r2SCAN+rVV10 run on (001)-oriented polar orthorhombic Hf0.5Zr0.5O2 (space group Pca2_1) between short-circuited titanium-terminated TiN(111) electrodes, 8 cation planes thick, ordered alloy, rock-salt TiN strained to fit the film, single domain, polarization counted from cubic fluorite, with Ge in place of all the outermost cations at its top interface, polarized away from the top interface (remark: not checked against measurements; an interface reacted; the film became distorted at an interface; the reference film became distorted at an interface) finished: shift of the top interface's electron barrier from the stoichiometric interface's = 1.43 eV